Computed values

reactant complex of the gas-phase reaction Al(CH3CH(CH3)O)(CH3)2 + cyclo[OSiH2OSiH2OSiH2] → Al(OSiH2OSiH2OSiH2CH3)(CH3CH(CH3)O)(CH3), singlet; second reactant: a molecular model of a siloxane ring of three Si; surface modeled: silica by ωB97X-D3(BJ) → ΔS with respect to the free reactants at 298 K and 1 bar -199.7 J/(mol K), d(O–Si) of the additional bond between the reactants 1.92 Å, Mayer bond order for the additional inter-reactant O-Si bond 0.54, sum of Hirshfeld atomic charges Σq over the fragment from reactant 1 0.05 e
isolated H⁰–Cs⁰ atom pair, lowest electronic state found, relative to the separate atoms by scalar-relativistic Hartree-Fock (remark: not checked against measurements) → pair potential V(r) at r = 0.6 Å 93.35 eV, pair potential V(r) at r = 0.7 Å 60.24 eV, pair potential V(r) at r = 0.8 Å 39.41 eV, pair potential V(r) at r = 0.9 Å 26.28 eV, pair potential V(r) at r = 1 Å 17.96 eV, pair potential V(r) at r = 1.1 Å 12.65 eV
a single Ce adatom on Ag(111) by transition-state theory on PBEsol with r2SCAN+rVV10's prefactor (remark: the same calculation in r2SCAN+rVV10 missed its lab check on barriers; only a scale, as the barrier is under 3 kT) → per-path rate constant for hopping in the lowest-barrier direction at 25 °C 3.4e+11 s⁻¹, per-path rate constant for hopping in the lowest-barrier direction at 100 °C 4.1e+11 s⁻¹, per-path rate constant for hopping in the lowest-barrier direction at 250 °C 5.1e+11 s⁻¹, per-path rate constant for hopping in the lowest-barrier direction at 400 °C 5.8e+11 s⁻¹
amorphous InGaZnO4 surface at a coverage of 6.9 OH per nm², Cl atom (bonded to Si; Cl-Si 2.14 Å; one of 2 alike) of intact adsorbed SiHCl3, coverage 0.86 per nm² by PBEsol ΔSCF on r2SCAN+rVV10 geometries (remark: its lab check passed, but had no case like this; one small patch, and a learned potential made the glass; the surface is metastable, as it has a lower form; at best metastable, as a reacted form is lower; a bond of the surface opens) → Cl 2p3/2 binding energy (referenced to the vacuum level of the adsorbate-free surface, calibrated to one measured line) 203.88 eV
reaction Ru(C2H5)Cp(CO)2* → Ru(CH3CH)Cp(CO)2* + H* on Ru(0001) precovered with 10.1 H per nm², 1.59 nm² cell by harmonic transition-state theory on optB88-vdW//rev-vdW-DF2 (remark: the same calculation in rev-vdW-DF2 missed its lab check on clean surfaces' barriers; the search may have missed a lower arrangement of the layer; may be too fast, as any rise to the separated fragments isn't counted; further bonds break past the saddle) → log10 of the forward rate coefficient in s⁻¹ at 200 °C 8.5, log10 of the forward rate coefficient in s⁻¹ at 300 °C 9.2, log10 of the forward rate coefficient in s⁻¹ at 400 °C 9.7, base-10 logarithm of the reaction probability per incident gas molecule at 300 °C, if not blocked by the layer 0.0
splitting of chemisorbed CH2CH into adsorbed CH2C and a hydrogen adatom on Al-terminated θ-CuAl2(001) by r2SCAN+rVV10//rev-vdW-DF2 (remark: not checked against measurements) → ΔEr (each adsorbed species calculated separately) 0.95 eV
bare, unpassivated (110) RuAl, surface Ru atom (bonded to 6 Al and 4 Ru, and to O and Mo of the adsorbate; 0.1 Å below the adsorbate-free surface's top heavy atom) beside reacted MoO2Cl2 (split into Cl2MoO (on Al and Ru) and O (on Al and Ru)), coverage 1.00 per nm² by PBEsol ΔSCF on r2SCAN+rVV10 geometries (remark: its lab check passed, but had no case like this; other products may be lower) → EB(Ru 3d5/2) − EB(substrate Ru 3d5/2) 0.79 eV
electron-impact cracking of SiCl3 gas to SiCl2⁺ + Cl + 2e⁻ by ωB97M-V//ωB97X-D3(BJ) (remark: not checked against measurements) → thermochemical onset at 0 K 12.33 eV
a-Si3N4 with 4.3 NH2/nm² and 4.3 NH/nm², reaction N-H* + HfCp(NMe2)3 → N-Hf(C5H5)(NMe2)2* + HNMe2 (HfCp(NMe2)3 = (cyclopentadienyl)tris(dimethylamido)hafnium) at a full inhibitor layer of butyltrihydroxysilane (bound by Si(nBu)(OH)3 + NH2* → SiC4H11O3* + NH3; 3.4 per nm²), less one molecule per cell,, 1.16 nm² cell, gas at 10 Pa by transition-state theory on optB88-vdW//r2SCAN+rVV10 (remark: not checked against measurements; an unconfirmed saddle; its edge-sharing tetrahedra may be unusually reactive; one patch of a glass that a learned potential made; the reference layer relaxed to a lower form; the slab has a lower form; with estimated vibrations) → lg(k/s⁻¹) for the reaction starting from the adsorbed state, 250 °C -12.0
non-crystalline In–Ga–Zn oxide with [In]:[Ga]:[Zn] = 4:2:3, In atom (bonded to 5 O; 2.62 Å from the defect) at interstitial H (charge +1; as a hydroxyl; nearest metals Zn at 2.5 Å, In at 2.6 Å, Ga at 2.6 Å, In at 3.3 Å and Ga at 3.4 Å) by r2SCAN (remark: not checked against measurements; a learned potential made the glass; includes a lasting rearrangement of the glass; without the cell's charged background, about 0.2 eV higher per unit of positive charge; with the core hole its sign may differ) → initial-state contribution to the In 1s binding energy shift from the average over In atoms in the defect-free film 0.31 eV, defect-induced initial-state shift in the In 1s binding energy of the same atom -0.07 eV
amorphous HfO2 surface at a coverage of 6.7 OH per nm², surface Hf atom (bonded to 6 O, and to F of the adsorbate; 3.1 Å below the adsorbate-free surface's top heavy atom) beside reacted ClF3 (split into ClF (with no bond to the surface) and 2 × F (on Hf)), coverage 0.84 per nm² by PBEsol ΔSCF on r2SCAN+rVV10 geometries (remark: its lab check passed, but had no case like this; one small patch, and a learned potential made the glass; its calibration, in a metal, may not carry over; other products may be lower; less sure for a transition metal in a compound) → Hf 4f7/2 binding energy (referenced to the vacuum level of the adsorbate-free surface, calibrated to one measured line) 20.46 eV
Pt(110)/w-AlN(0001)/Pt(110) capacitor in short circuit, 8 cation planes thick, fcc Pt strained to fit the film, abrupt single-domain model by r2SCAN+rVV10 (remark: not checked against measurements) → second in-plane principal strain ε2 of the electrode lattice-matched to the film (tension positive) -3.5 %, algebraically larger principal strain of the electrode made commensurate with the film (compression negative) -1.5 %
Cl-covered Si(001)-2×1, neutral Bi atom on Si's site, 2.36 nm² cell by rev-vdW-DF2//r2SCAN+rVV10 (remark: r2SCAN+rVV10 missed its lab check) → E_seg, 9th → 6th layer (negative if favorable) 0.00 eV, segregation energy from the ninth atomic layer to the top atomic layer, with that site's Cl gone to the gas as ½ Cl2 (negative if favourable) -0.22 eV
bare, unpassivated (10-10) GaN, Cl atom (in BCl2; bonded to B; one of 2 alike) of reacted BCl3 (split into BCl2 (on N) and Cl (on Ga)), coverage 1.01 per nm² by r2SCAN ΔSCF on r2SCAN+rVV10 geometries (remark: its lab check passed, but had no case like this; other products may be lower) → Cl 2p3/2 binding energy (referenced to the vacuum level of the adsorbate-free surface, calibrated to one measured line) 205.68 eV
Si(001)-2×1 with all other surface sites capped by H, band of the Si-Si stretch of SiH3 bonded to Si (one mode per cell) at the reacting site after the step Si2H6(g) → Si2H5* + H* (at the two atoms of one dimer (bare Si and bare Ge)), 2.4 nm² cell by rev-vdW-DF2 (remark: not checked against measurements; the product may have lower forms) → integrated IR absorption intensity per cell, polarised along the surface normal 0.7 km/mol
gas-phase reaction GeCl4 + HI → GeCl3I + HCl by transition-state theory with Eckart tunneling on ωB97M-V//ωB97X-D3(BJ) (remark: this method missed its lab check on rates) → log₁₀ of the rate coefficient in cm³ molecule⁻¹ s⁻¹ at 100 °C in the high-pressure limit -33.4, log₁₀ of the rate coefficient in cm³ molecule⁻¹ s⁻¹ at 200 °C in the high-pressure limit -29.1, log₁₀ of the rate coefficient in cm³ molecule⁻¹ s⁻¹ at 300 °C in the high-pressure limit -26.2, log₁₀ of the rate coefficient in cm³ molecule⁻¹ s⁻¹ at 400 °C in the high-pressure limit -24.1
reaction H2* + F* → HF* + H* on Si-terminated C49-TiSi2(021) (axes a < c < b) by rev-vdW-DF2 (remark: this method missed its lab check) → energy barrier measured from the isolated adsorbed reactants 1.18 eV
adsorbate-free Ir (111) facet, surface Ir atom (bonded to 9 Ir, and to Cl of the adsorbate; level with the adsorbate-free surface's top heavy atom; one of 4 alike) beside reacted InCl3 (split into Cl2In (on Ir) and Cl (on Ir)), coverage 0.98 per nm² by r2SCAN+rVV10 (remark: other products may be lower) → min. Ir-Ir bond distance 2.63 Å, maximum bond distance r_max(Ir–Ir) 2.80 Å, Ir–Cl bond length to the adsorbate 2.50 Å
rutile O2Sn, B_Sn center, charge -1, B relaxed off the site, like an interstitial beside a vacancy, no free-carrier scattering, 1e20 defects/cm³, averaged over directions by PBEsol (partly with r2SCAN force constants) + T-matrix and Boltzmann transport (remark: the same calculation in r2SCAN missed its lab check on dopants that give free carriers; the defect's scattering is probably a little low) → thermal conductivity (lattice part, 200 K) 31.4 W/m-K, thermal conductivity (lattice part, 400 K) 18.0 W/m-K, thermal conductivity (lattice part, 600 K) 12.7 W/m-K
AlIr (Pm-3m, cubic), isolated 1.06 nm thick (110) slab, 5 atomic layers, 300 K, current along [001], by projection on atomic spheres by r2SCAN → proportion of the total ballistic conductance G_bal on the Al and Ir atoms of plane 1 from the top 25.7 %, proportion of the total ballistic conductance G_bal on the Al and Ir atoms of plane 2 from the top 17.2 %, proportion of the total ballistic conductance G_bal on the Al and Ir atoms of plane 3 from the top 14.2 %
amorphous Al2O3 with 7.2 OH per nm², reaction C11H19O2* + H* → Hthd at a full inhibitor layer of 2,2,6,6-tetramethyl-3,5-heptanedione (enol) (bound by Hthd + OH* → C11H19O2* + H2O; 1.8 per nm²), 1.11 nm² cell by transition-state theory on rev-vdW-DF2//r2SCAN+rVV10 (remark: r2SCAN+rVV10 missed its lab check on layers' densities and losses; one patch of a glass that a learned potential made; the slab has a lower form) → Arrhenius activation energy for desorption of the gaseous product at 250 °C 1.23 eV, log10 of the rate coefficient for desorption of the gaseous product in s⁻¹ at 250 °C 6.6
gaseous Sc(SiMe3)Cl2, name: dichloro(trimethylsilyl)scandium by ωB97M-V without VV10//ωB97X-D3(BJ) (remark: not checked against measurements) → isotropic static electronic polarizability 20.4 Å³
the reaction SiH3F* → SiH3* + F* on Si-terminated tetragonal MoSi2(112) by harmonic transition-state theory on RPBE//rev-vdW-DF2 → log10 of the forward rate coefficient in s⁻¹ at 200 °C 2.8, log10 of the forward rate coefficient in s⁻¹ at 300 °C 4.4, log10 of the forward rate coefficient in s⁻¹ at 400 °C 5.5, log₁₀(k_−1/s⁻¹), reverse step, per site with θ = 1 for each reacting adsorbate, T = 300 °C -5.4, log10 of the reactive sticking probability at 300 °C -11.5
wurtzite GaN alloyed with B at 16.7% of the cation sites, (0001) film at -1% biaxial strain, one quasi-random Ga40B8N48 cell by LDA (remark: the same calculation in r2SCAN+rVV10 missed its lab check) → in-plane optical dielectric constant (perpendicular to c) 5.54, ε∞ (E ∥ c) 5.90